Calculated properties

When tetragonal Ca<sub>2</sub>NiRh<sub>3</sub>Sb<sub>4</sub> (space group P-4m2) is calculated with DFT (r2SCAN), the reflectance (450 nm) is 36 %, the reflectance (550 nm) is 46 %, the reflectance (633 nm) is 51 % and the reflectance (650 nm) is 52 %.

We ran DFT (r2SCAN) on orthorhombic Sc<sub>3</sub>Hf<sub>2</sub>Al<sub>3</sub> (space group Immm) and found that its reflectance (450 nm) is 56 %, its reflectance (550 nm) is 58 %, its reflectance (633 nm) is 56 % and its reflectance (650 nm) is 56 %.